DFT results

Q: What does r2SCAN+rVV10 give for BaAc7Sb5Te2Se [R3m]?
A: The shear modulus is 29 GPa and the Young's modulus is 74 GPa.

Task: estimate the r2SCAN meta-GGA result for Zn2GaF7 [P-1].
Answer: shear modulus 35 GPa and Young's modulus 93 GPa

Q: What does r2SCAN+rVV10 give for SiNH [R3m]?
A: The shear modulus is 39 GPa and the Young's modulus is 97 GPa.

Task: estimate the r2SCAN meta-GGA result for MgSe (magnesium selenide) [P63/mmc].
Answer: shear modulus 19 GPa and Young's modulus 50 GPa

Task: estimate the r2SCAN meta-GGA result for BaCeTiN3 [P21/c].
Answer: shear modulus 41 GPa and Young's modulus 106 GPa

Q: What does r2SCAN meta-GGA give for spinel manganese thiochromite [Fd-3m]?
A: The shear modulus is 37 GPa and the Young's modulus is 97 GPa.

Q: What does r2SCAN meta-GGA give for Ac4SbAs2N [I-42d]?
A: The shear modulus is 28 GPa and the Young's modulus is 72 GPa.

Q: What does r2SCAN meta-GGA give for Mo4FeCo3Si4 [Pm]?
A: The shear modulus is 155 GPa and the Young's modulus is 387 GPa.

Q: What does r2SCAN meta-GGA give for Ca2Mg3Au9 [C222]?
A: The shear modulus is 28 GPa and the Young's modulus is 78 GPa.

Task: estimate the r2SCAN+rVV10 result for NiMnFeNbO6 [R3].
Answer: shear modulus 70 GPa and Young's modulus 187 GPa

Task: estimate the r2SCAN+rVV10 result for CoNiGeAs [Pmn21].
Answer: shear modulus 78 GPa and Young's modulus 200 GPa

Task: estimate the r2SCAN+rVV10 result for Ba3Ca5Te8 [R-3m].
Answer: shear modulus 23 GPa and Young's modulus 57 GPa

Q: What does r2SCAN+rVV10 give for InAlN2 [I-42d]?
A: The shear modulus is 88 GPa and the Young's modulus is 227 GPa.

Q: What does r2SCAN+rVV10 give for La2InGe2 [P4/mbm]?
A: The shear modulus is 37 GPa and the Young's modulus is 92 GPa.

Task: estimate the r2SCAN+rVV10 result for BaPbS2 [C2/c].
Answer: shear modulus 19 GPa and Young's modulus 50 GPa

Q: What does r2SCAN meta-GGA give for TiRe2 [I4/mmm]?
A: The shear modulus is 142 GPa and the Young's modulus is 367 GPa.

Task: estimate the r2SCAN meta-GGA result for Cd15PdTe15 [Pmn21].
Answer: shear modulus 14 GPa and Young's modulus 37 GPa

Q: What does r2SCAN+rVV10 give for MgNiP2S6 [P21]?
A: The shear modulus is 22 GPa and the Young's modulus is 53 GPa.

Q: What does r2SCAN meta-GGA give for Zr2IrAl3 [P63/mmc]?
A: The shear modulus is 97 GPa and the Young's modulus is 240 GPa.

Q: What does r2SCAN meta-GGA give for Ni2Sn5 [P-3m1]?
A: The shear modulus is 24 GPa and the Young's modulus is 65 GPa.

Task: estimate the r2SCAN+rVV10 result for CoSbSe [P213].
Answer: shear modulus 88 GPa and Young's modulus 210 GPa

Task: estimate the r2SCAN meta-GGA result for KBa7Sr7Gd(O2)16 [P1].
Answer: shear modulus 33 GPa and Young's modulus 86 GPa

Task: estimate the r2SCAN meta-GGA result for KNa2BiTe3 [P213].
Answer: shear modulus 8 GPa and Young's modulus 20 GPa

Task: estimate the r2SCAN meta-GGA result for Sr3HfGe2O9 [P-3m1].
Answer: shear modulus 120 GPa and Young's modulus 295 GPa

Task: estimate the r2SCAN+rVV10 result for Ga2GeSe2 [P3m1].
Answer: shear modulus 22 GPa and Young's modulus 54 GPa

Q: What does r2SCAN meta-GGA give for wurtz-stannite Cu2MgSiS4?
A: The shear modulus is 31 GPa and the Young's modulus is 83 GPa.

Q: What does r2SCAN meta-GGA give for Nb2CrBC2 [Cmcm]?
A: The shear modulus is 211 GPa and the Young's modulus is 508 GPa.

Task: estimate the r2SCAN meta-GGA result for CrCoB8 [P2/m].
Answer: shear modulus 218 GPa and Young's modulus 512 GPa

Task: estimate the r2SCAN meta-GGA result for YNi2Si2 [I4/mmm].
Answer: shear modulus 78 GPa and Young's modulus 199 GPa

Task: estimate the r2SCAN meta-GGA result for V3Mn5Si16 [Fmmm].
Answer: shear modulus 165 GPa and Young's modulus 388 GPa

Task: estimate the r2SCAN+U result for Cs4Fe5Ge7O24 [P-1].
Answer: shear modulus 16 GPa and Young's modulus 43 GPa

Q: What does r2SCAN+rVV10 give for Li16Zn8Al16Se37S2 [P1]?
A: The shear modulus is 21 GPa.